{"compound": "Lu12Y11MoO48", "space_group": "Cm", "method": "HSEsol", "density [g/cm³]": 7.49, "energy above competing phases [meV/atom]": 76}